## 3R-molybdenum diselenide, nanosheet, 4-layer-thick film
TPSS results
remark: doubtful
electron affinity χ: 4.21 eV

## monoclinic NaLiY₂Se₄ in C2/m, (010) face, 6.1 Å thick film
PBEsol results
electron affinity χ: 3.28 eV

## orthorhombic KScBr₄ in Cmmm, (010) face, 10.6 Å thick film
HSE06 results
electron affinity χ: 3.74 eV

## InAs (indium arsenide), (110) thin film, thickness ~9 Å, Sb replacing the outermost As atoms
PBEsol results
electron affinity χ: 3.86 eV

## hexagonal InGaSe₂ in P6₃mc, nanosheet, 1 ML
HSE06@PBE results
remark: doubtful
electron affinity χ: 4.18 eV

## orthorhombic TiSnS₄ in Imma, (110) face, 12.5 Å thick film
PBEsol results
electron affinity χ: 5.57 eV

## monoclinic GeSi₂N₄ in P2₁/m, (010) face, 7.4 Å thick film
PBEsol results
electron affinity χ: 4.80 eV

## orthorhombic LiSi₂N₃ in Cmc2₁, (110) face, 4.6 Å thick film
revTPSS results
electron affinity χ: 1.77 eV

## α-quartz SiO2 in P3121, (0001) surface, 9.1 Å film
HSE06+D3(BJ) results
electron affinity χ: 4.12 eV
observed: SiO2 (phase not stated): electron affinity 0.9 eV

## ZrPt₃Se₈, nanosheet
PBEsol results
electron affinity χ: 4.92 eV

## NaInS2 in R-3m, (11-20) surface, 3.8 Å film
PBEsol results
electron affinity χ: 3.22 eV

## GaS in R-3m, sheet, 3 layers
r2SCAN+rVV10 results
electron affinity χ: 3.70 eV

## zinc-blende SiGe, (110) face, H-capped slab of thickness 15.8 Å
PBE+rVV10L results
electron affinity χ: 3.61 eV

## Cd3SSeTe in Imm2, (100) surface, 4.4 Å film
PBE results
electron affinity χ: 3.77 eV

## rhombohedral BiSbSTe₂ in R3m, nanosheet, 2-layer-thick film
PBE0@PBE results
remark: doubtful
electron affinity χ: 3.60 eV

## GaAs (gallium arsenide), (110) thin film, thickness ~8 Å, Sb replacing the outermost As atoms
HSE06@PBE results
electron affinity χ: 3.64 eV

## SnPt2S6 in P-31m, sheet, 2 layers
optB88-vdW results
electron affinity χ: 4.96 eV

## antifluorite Li2S in Fm-3m, (110) surface, 4.0 Å film
WC results
electron affinity χ: 1.72 eV

## CdI2-type hafnium disulfide, nanosheet, 3-layer-thick film
PBE+D3(BJ) results
electron affinity χ: 5.22 eV

## B1 aluminum nitride, (110) face, 17.2 Å thick film
LDA results
electron affinity χ: 3.56 eV
observed: AlN (wurtzite, P63mc): electron affinity 1.9 eV (298 K)

## rhombohedral CdSnSb₂ in R3m, (11-20) face, 4.7 Å thick film
LDA results
electron affinity χ: 4.31 eV

## HfPtSSe3 in Cm, sheet, 2 layers
r2SCAN results
remark: doubtful
electron affinity χ: 4.90 eV

## monoclinic CdBiO₂Cl in P2₁/m, nanosheet, 1 ML
LDA results
electron affinity χ: 4.08 eV

## HAlO₂, neutral O vacancy (4-fold site) in a sheet, simulation box of 32 atoms
PBEsol results
remark: doubtful
electron affinity χ: 1.11 eV